First-principles data

At the HSE06 level, the XPS Sn 3d5/2 signal of Bi₁₂SnO₂₀ (space group I23, no. 197) shows a binding energy relative to the valence band maximum of 481.43 eV.

According to HSE06, brownmillerite-type Ca₂Fe₂O₅ has a high-frequency dielectric constant ε_∞ of 4.33, a refractive index of 2.08, a birefringence Δn of 0.054, a sub-gap reflectivity R of 0.123 and an α_e of 14.1 Å³ per formula unit.

At the r2SCAN level, GaAs₃O₉ (space group Cc, no. 9) shows a high-frequency dielectric constant ε_∞ of 3.13, a lattice contribution to the static dielectric constant of 4.19, a refractive index of 1.77, a birefringence Δn of 0.022, a sub-gap reflectivity R of 0.077 and an α_e of 17.2 Å³ per formula unit.

According to r2SCAN+SOC, TbCu4In (space group F-43m) (remark: The undoped crystal's own electrons and holes change the coefficient by 10 μV/K or more up to 10²⁰ per cm³ at 300 K, up to 10²¹ at 600 K and up to 10²¹ at 900 K, and the second set's often at heavier doping and lower temperature too. Those values hang on the overlap, and on giving electrons and holes the same relaxation time. r2SCAN can close a real gap. In the DFT code and without spin-orbit coupling, HSE06 gives these bands no gap) has an electrical conductivity per relaxation time σ/τ of the undoped material at room temperature of 19 ×10¹⁸ per Ω m s, an electrical conductivity per relaxation time σ/τ of the undoped material at 600 K of 25 ×10¹⁸ per Ω m s and an electrical conductivity per relaxation time σ/τ of the undoped material at 900 K of 34 ×10¹⁸ per Ω m s.

At the r2SCAN level, Ba₄Ta₂WO₁₂ (space group R3m, no. 160) (remark: signs depend on the cell's orientation) shows a piezo constant e15 of -0.30 C/m², a piezo constant e22 of -0.16 C/m², a piezo constant e31 of -0.20 C/m² and a piezo constant e33 of -0.17 C/m².

At the HSE06+SOC level, electron transport in BaZnSi₃O₈ (space group P-1, no. 2) shows a 300 K Seebeck coefficient when doped to 1e+18 carriers per cubic centimeter of -397 μV K⁻¹, a 300 K Seebeck coefficient when doped to 1e+19 carriers per cubic centimeter of -207 μV K⁻¹ and a 300 K Seebeck coefficient when doped to 1e+20 carriers per cubic centimeter of -65 μV K⁻¹.

According to r2SCAN, L12 MnNi3 (space group Pm-3m) (at 600 K) has a median free path ℓ of the phonons that carry heat of 9.3 nm, a κ-weighted median phonon speed of 2.7 km s⁻¹ and a median phonon lifetime (heat-carrying modes) of 3.3 ps.

According to r2SCAN, Rb₂CO₃ (space group P2₁/c, no. 14) (remark: without LO-TO splitting) has a top zone-centre optical mode of 1465 cm-1.

At the r2SCAN level, Ag₃AsO₄ (space group C2/c, no. 15) shows a square root of the per-axis mean-square displacement (MSD) of Ag at 0 K of 0.048 Å, a square root of the per-axis mean-square displacement (MSD) of As at 0 K of 0.040 Å and a square root of the per-axis mean-square displacement (MSD) of O at 0 K of 0.065 Å.

According to r2SCAN, CuAlGeS4 (space group I-4) (remark: signs depend on the cell's orientation) has a linear electrooptic coefficient r63 (electronic only) of -1.02 pm/V, a linear electrooptic coefficient r41 (electronic only) of -1.10 pm/V, a linear electrooptic coefficient r13 (electronic only) of -1.07 pm/V and a linear electrooptic coefficient r51 (electronic only) of -1.16 pm/V.

According to r2SCAN+U and HSE06, RbFeF₄ (space group Pbcm, no. 57) has a total (electronic + ionic) dielectric constant of 8.

At the r2SCAN level, benitoite-type BaSnSi₃O₉ shows a phonon cutoff frequency of 1124 cm-1, an average phonon frequency of 477 cm-1, a Debye temperature from the mean lattice vibrational frequency of 915 K, a width of the widest forbidden frequency range between phonon bands of 138 cm-1, a zero-point energy correction of 88.7 meV atom⁻¹ and an isochoric specific heat capacity (298 K) of 0.474 J/g·K.

According to PBEsol+SOC, BaSc₂Sb₂O (space group P4/mmm, no. 123) has a ρ_a(300 K) of 81 μΩ cm and a resistivity parallel to c at room temperature of 29 μΩ cm.

At the r2SCAN level, Ca2IrPdZn (space group Imm2) shows a superconducting transition temperature for μ* = 0.10 of 0.00 K and a superconducting transition temperature for μ* = 0.16 of 0.00 K.

According to r2SCAN, Dy₂OS₂ (space group Pnma, no. 62) (calculated at 300 K) has an a-axis phonon thermal conductivity κ_ph of 2.4 W/m-K, a lattice thermal conductivity κ_l in the b direction of 7.1 W/m-K and a lattice thermal conductivity along the c axis of 3.9 W/m-K.

According to HSE06, MgGaAlTe4 (space group I-4) has a high-frequency dielectric constant ε_∞ of 6.90, a refractive index of 2.63, a birefringence Δn of 0.050, a sub-gap reflectivity R of 0.201 and an α_e of 35.5 Å³ per formula unit.